{"formula": "charge-compensated Al-doped tetragonal Hf0.5Zr0.5O2 (P42/nmc) with Al on 6.25% of cation sites and vacancies on 1.56% of O sites", "case": "on a (001) polar-phase template at -3% epitaxial strain, in its own energetically favored orientation, one Hf15Zr15Al2O63 quasirandom configuration", "xc": "DFT (r2SCAN)", "remark": "not checked against measurements; the tetragonal cell is distorted, and is tetragonal only on average", "mean high-frequency relative permittivity": 4.73}
{"formula": "the aqueous cleavage of the Si-O bond of Si(OH)F2-OSiH3 (a cluster model of SiO2) by acid hydrolysis with H3O⁺", "case": "3 further explicit waters, etchant at 1 mol/L, associative path", "xc": "LC-ωPBE-D3(BJ)/SMD//B3LYP-D4", "remark": "this method missed its lab check; the change with temperature is unreliable; probably too high, as the hydronium must stay beside the bond", "log10 of the Eyring rate constant per bond (s⁻¹) at 80 °C and 1 M etchant": 0.2, "log10 of the Eyring rate constant per bond (s⁻¹) at 160 °C and 1 M etchant": 0.7}
{"formula": "NiSi(010) (clean surface, Pnma indexing, b = shortest axis)", "case": "F atom (bonded to Si of the surface; one of 3 alike) of reacted SF6 (split into F3S (on Ni) and 3 × F (on Si)), θ = 0.89 nm⁻²", "xc": "RPBE ΔSCF on r²SCAN+rVV10 geometries", "remark": "not checked against measurements; the thin slab distorts; the surface is metastable, as it has a lower form; other products may be lower", "F 1s BE shift (after adding the work function of the surface without adsorbates, reference: F attached to S in SF6 vapor) [eV]": -5.07}
{"formula": "clean AlN(000-1)-(2×2) surface with Al adatoms", "case": "reaction H2O(g) → OH* + H* (dissociative adsorption; OH goes to the Al adatom and H to the N rest atom) at an adatom and the nearest rest atom (bare Al and bare N), 1.00 nm² slab cell", "xc": "r²SCAN+rVV10", "transition-state Bader charge of the reacting N atom [e]": -2.38, "transition-state Bader charge of the reacting Al atom [e]": 2.45, "transition-state Bader charge of the reacting O atom [e]": -1.31, "transition-state Bader charge of the reacting H atom [e]": 0.60}
{"formula": "α-SnO", "sg": "P4/nmm", "case": "vacancy-vacancy pair (v_O–v_O), charge state +2", "xc": "DFT (r2SCAN)", "remark": "the vacancy's electrons may be shared out unevenly", "Sn Bader charge averaged over 2 atoms located 1.7 Å from the center of the defect [e]": 0.69, "O Bader charge averaged over 4 atoms located 2.9 Å from the center of the defect [e]": -1.31, "Sn Bader charge averaged over 2 atoms located 3.3 Å from the center of the defect [e]": 1.24, "Sn Bader charge averaged over 2 atoms located 3.4 Å from the center of the defect [e]": 1.25, "Bader charge on a single O atom at 3.7 Å from the defect centre [e]": -1.32, "Bader charge on a single O atom at 3.8 Å from the defect centre [e]": -1.31}
{"formula": "gas-phase reaction MoF6 + cyclo[CH2SiH2CH2SiH2] → Mo(CH2SiH2CH2SiH2F)F5", "case": "second reactant: a molecular model of a carbosilane ring of two Si; surface modeled: a low-k organosilicate", "xc": "transition-state theory with Eckart tunneling on PW6B95-D3(BJ)//ωB97X-D3(BJ)", "remark": "not checked against measurements", "log₁₀ of the rate coefficient in cm³ molecule⁻¹ s⁻¹ at 100 °C in the high-pressure limit": -31.1, "log₁₀ of the rate coefficient in cm³ molecule⁻¹ s⁻¹ at 200 °C in the high-pressure limit": -27.7, "log₁₀ of the rate coefficient in cm³ molecule⁻¹ s⁻¹ at 300 °C in the high-pressure limit": -25.5, "log₁₀ of the rate coefficient in cm³ molecule⁻¹ s⁻¹ at 400 °C in the high-pressure limit": -23.9}
{"formula": "clean GaN(11-20) surface", "case": "neutral In atom on Ga's site, 1.14 nm² slab cell", "xc": "HSE06-D3(BJ)//r²SCAN+rVV10", "remark": "r2SCAN+rVV10 missed its lab check", "segregation energy from the fifth atomic layer to the top atomic layer (negative if favourable) [eV]": -0.21, "segregation energy from the fifth atomic layer to the second atomic layer (negative if favourable) [eV]": -0.03, "seg. energy (5th → 3rd atomic plane, negative if the 3rd is preferred) [eV]": -0.07, "segregation energy from the fifth atomic layer to the fourth atomic layer (negative if favourable) [eV]": 0.03}
{"formula": "gaseous HfCl3(OPh)⁺", "case": "doublet, cation of: trichloro(phenoxo)hafnium", "xc": "ωB97X-D3(BJ)", "zero-point vibrational energy (ZPVE) [eV]": 2.673}
{"formula": "the gas-phase ion-pair formation e⁻ + SnH2(NH3) → SnH(NH3)⁺ + H⁻ + e⁻", "xc": "ωB97M-V//ωB97X-D3(BJ)", "remark": "not checked against measurements", "thermochemical threshold at 0 K [eV]": 8.08}
{"formula": "single O adatom on the Ni(111) surface", "xc": "RPBE", "shortest distance to an Ni atom at the transition state of the lowest-barrier hop [Å]": 1.80, "Δz from the clean surface's topmost atom, at the saddle point of the hop with the lowest activation energy [Å]": 1.26, "QTAIM (Bader) charge at the saddle point of the lowest-barrier hop [e]": -0.86, "adatom spin moment magnitude (Hirshfeld) at the lowest-barrier hopping saddle point [μB]": 0.21}
{"formula": "gaseous GeF4(NH3)", "case": "name: amminetetrafluorogermanium", "xc": "r²SCAN-D4//ωB97X-D3(BJ)", "remark": "not checked against measurements", "vertical ionization energy [eV]": 12.36, "AIE (cation is a loosely bound fragment complex) [eV]": 10.30, "adiabatic electron affinity (anion is a weakly bound complex of fragments) [eV]": 1.08, "anion vertical detachment energy (anion consists of loosely bound fragments) [eV]": 3.83}
{"formula": "reaction CH2NCH* → CH2N* + CH* on Mo/Si-terminated tetragonal MoSi2(110)", "xc": "optB88-vdW//rev-vdW-DF2", "remark": "the same calculation in rev-vdW-DF2 missed its lab check", "E_TS − E_IS, with the adsorbed reactant as initial state [eV]": 0.90}
{"formula": "gas-phase ion-pair formation e⁻ + Hf(CH2Ph)Cl3 → Hf(CH2Ph)Cl2⁺ (rearranged) + Cl⁻ + e⁻", "xc": "r²SCAN-D4//ωB97X-D3(BJ)", "remark": "not checked against measurements", "thermochemical threshold at 0 K [eV]": 7.23}
{"formula": "bare Ru(0001) surface", "case": "ordered monolayer of the phosphonic acid C8H19O3P (R-PO(OH)2 → RPO3* + H2, R = octyl), molecular coverage 4.54 nm⁻², 2 per periodic cell", "xc": "rev-vdW-DF2", "remark": "not checked against measurements", "per-molecule reaction energy ΔE_r (from the uncoated surface and gaseous reactant, ΔE_r < 0 favorable) [eV]": -2.52, "ΔE_rxn per unit area (vs uncoated surface + gas, negative if exothermic) [eV/nm²]": -11.4, "work function Φ of the uncoated substrate [eV]": 5.34}
{"formula": "gas-phase dissociation SnMe2(SiH3) → SnMe(SiH3) + CH3", "xc": "PBE0-D3(BJ)//ωB97X-D3(BJ)", "remark": "not checked against measurements", "BDE at 0 K [eV]": 1.83}
{"formula": "AlH3* dissociation to AlH2* + H* at the (110) surface of molybdenum", "xc": "harmonic transition-state theory on RPBE//rev-vdW-DF2", "log₁₀ of the forward rate constant k_f (s⁻¹) at 200 °C": 8.5, "log₁₀ of the forward rate constant k_f (s⁻¹) at 300 °C": 9.2, "log₁₀ of the forward rate constant k_f (s⁻¹) at 400 °C": 9.7, "common logarithm of the rate constant of the back reaction in s⁻¹ per site, at 300 °C and unit coverages": 6.7, "log10 of the fraction of gas-phase collisions with the surface that lead to reaction at 300 °C": 0.0}
{"formula": "short-circuited WN(0001)/AlN(0001)/WN(0001) capacitor with a wurtzite film and W-terminated electrodes", "case": "idealized single-domain stack with sharp interfaces, film of 8 cation planes, its in-plane lattice imposed on WN (NiAs prototype)", "xc": "spin-polarized r²SCAN+rVV10 on geometries relaxed without spin", "remark": "the same calculation in HSE06 missed its lab check", "φ_Bn at the interface where P points from the electrode into the film [eV]": 2.33, "conduction-band offset from the electrode Fermi level (P toward the interface) [eV]": 3.08, "φ_Bp at the interface where P points from the electrode into the film [eV]": 2.61, "hole barrier height for polarization directed toward the interface [eV]": 1.87}
{"formula": "Mn + Re system (two neutral atoms in free space)", "case": "in the lowest electronic state located", "xc": "scalar-relativistic r²SCAN", "energy difference ΔE between the second-lowest and lowest electronic configurations found at a separation of 0.8 Å [eV]": 0.75, "energy difference ΔE between the second-lowest and lowest electronic configurations found at a separation of 0.9 Å [eV]": 0.63, "energy difference ΔE between the second-lowest and lowest electronic configurations found at a separation of 1 Å [eV]": 0.29, "energy difference ΔE between the second-lowest and lowest electronic configurations found at a separation of 1.1 Å [eV]": 0.02, "energy difference ΔE between the second-lowest and lowest electronic configurations found at a separation of 1.3 Å [eV]": 0.01, "energy difference ΔE between the second-lowest and lowest electronic configurations found at a separation of 1.4 Å [eV]": 0.04}
{"formula": "clean Rh(111) surface", "case": "C atom (bonded to 2 O and C, and to Rh of the surface) of intact adsorbed CF3COOH, θ = 1.01 nm⁻²", "xc": "r²SCAN ΔSCF on r²SCAN+rVV10 geometries", "remark": "its lab check passed, but had no case like this", "C 1s binding energy (referenced to the Fermi level, calibrated to one measured line) [eV]": 286.34}
{"formula": "gas-phase oxidative addition CuCp + H2 → CuH2Cp", "xc": "PBE0-D3(BJ)//ωB97X-D3(BJ)", "remark": "the same calculation in ωB97M-V missed its lab check on transition metals' reaction enthalpies; a species has a lower, rearranged form; a species is a high-lying triplet, not what would really form", "H(products) − H(reactants) at 298 K [kJ mol⁻¹]": 190.4}
{"formula": "ZB Al0.67Sc0.33N containing titanium dopants on 18.8% of cation sites and compensating cation vacancies at a site fraction of 6.25%", "case": "stress-free, Al20Sc16Ti9N48 SQS supercell, one configuration", "xc": "r²SCAN+rVV10", "remark": "not checked against measurements", "unit-cell parameter a [Å]": 4.570}
{"formula": "zinc blende AlAs", "sg": "F-43m", "case": "P_i diffusion, path: the lowest for long-range travel, charge +1", "xc": "DFT (r2SCAN)", "remark": "not checked against measurements", "migration barrier E_m [eV]": 0.63}
{"formula": "HfZrO4", "sg": "Pc", "case": "interstitial N, an ordered alloy, in the lowest form on its migration path", "xc": "hybrid DFT (HSE06)", "remark": "a rival form or path lies close; not checked against measurements", "relaxation volume in charge state +3 with the Fermi level at the valence band maximum [Å^3]": 10.1, "trace of the relaxation volume tensor for q = +3, E_F at the CBM [Å^3]": 15.4}
{"formula": "the aqueous cleavage of the Si-O bond of Si(OH)3-OAs(OH)2 (a cluster model of arsenic-doped oxide) by HF2⁻", "case": "3 further explicit waters, etchant at 1 mol/L, associative path", "xc": "ωB97M-V/SMD//B3LYP-D4", "remark": "this method missed its lab check", "Gibbs energy ΔG of the post-reactive complex relative to the reactants at infinite separation (25 °C) [kJ mol⁻¹]": 0.3}
{"formula": "S substituting for Si at the coincidence interface of C54 TiSi2(001) with bcc Ta(110)", "case": "substituting for Si 1.1 Å from the interface plane, one solute atom per 1.18 nm², matched at 6:15 surface cells, rotated by 10.7°, Ta strained by 1.6% and 0.2%, with a the shortest axis and c the longest", "xc": "DFT (r2SCAN)", "remark": "not checked against measurements; an idealized interface, with no sites tried inside the Ta", "energy change on moving the solute from a substitutional site in bulk TiSi2 to the segregation site [eV]": -0.41}
{"formula": "B2 PdBe", "case": "r²SCAN geometry", "xc": "r²SCAN+SOC", "remark": "the lattice has imaginary phonons at 295 K in one or more functionals", "Fermi velocity averaged over the Fermi surface [×10⁵ m/s]": 8.59}
{"formula": "surface reaction Al(N(CH3)2)F(ads) → AlF(ads) + N(CH3)2(ads) on RhAl(110) with Al/Rh termination", "xc": "harmonic transition-state theory on r²SCAN+rVV10//rev-vdW-DF2", "remark": "the same calculation in rev-vdW-DF2 missed its lab check on barriers", "log₁₀ of the forward rate constant k_f (s⁻¹) at 200 °C": 6.6, "log₁₀ of the forward rate constant k_f (s⁻¹) at 300 °C": 7.6, "log₁₀ of the forward rate constant k_f (s⁻¹) at 400 °C": 8.3, "common logarithm of the rate constant of the back reaction in s⁻¹ per site, at 300 °C and unit coverages": 10.6}
{"formula": "3C-SiC", "sg": "F-43m", "case": "vacancy of C next to interstitial H, 3C polytype, charge 0, spin 1/2, about C2v symmetry, nucleus: Si with 3 C at 1.88 to 1.97 Å, 3.18 Å from the atom with the most spin, mean of 2 alike", "xc": "r²SCAN on HSE06 geometries", "atomic spin population (Voronoi partitioning) [electrons]": 0.034}
{"formula": "amorphous InGaZnO_x (In/Ga/Zn molar ratio 1/3/6)", "case": "Ga atom (neighbours O at 1.83, 1.85 and 1.86 Å; nearest metal Zn at 2.88 Å; 1.85 Å from the defect) with the most spin in its sphere at an O vacancy (charge +1; the missing O was bonded to 1 In, 1 Ga and 2 Zn; nearest metals Ga at 1.9 Å, Zn at 2.0 Å, Zn at 2.3 Å, In at 2.8 Å and Ga at 3.5 Å)", "xc": "LAK on r²SCAN geometries", "remark": "a learned potential made the glass; this form is never the stable one in HSE06", "integrated s spin density within the atom's PAW sphere [electrons]": 0.053, "α minus β p-electron population in the atom's PAW sphere [electrons]": 0.074, "n_d↑ − n_d↓ in the atom's PAW sphere [electrons]": 0.012}
{"formula": "F on O's site in amorphous In-Zn oxide (In:Zn = 1:5)", "case": "at an O site originally bonded to Zn at 1.98 Å, Zn at 2.01 Å, In at 2.16 Å, In at 2.23 Å", "xc": "DD-PBE0", "remark": "a learned potential made the glass; not checked against measurements; one site in one model", "(+1/−1) thermodynamic transition level below the conduction band edge [eV]": -0.62}
{"formula": "Au3Cd5", "sg": "I4/mcm", "case": "r²SCAN geometry", "xc": "DFT (r2SCAN)", "resistivity–mean free path product for transport along a, constant-λ approximation [×10⁻¹⁶ Ω m²]": 23.5, "resistivity–mean free path product for transport along c, constant-λ approximation [×10⁻¹⁶ Ω m²]": 21.0, "ratio λ/⟨σ⟩ of mean free path to direction-averaged conductivity (constant λ) [×10⁻¹⁶ Ω m²]": 22.6}
{"formula": "gaseous WOI", "case": "name: iodooxotungsten", "xc": "CCSD(T)//ωB97X-D3(BJ)", "remark": "not checked against measurements", "vertical ionization energy [eV]": 8.54, "adiabatic IP [eV]": 8.16}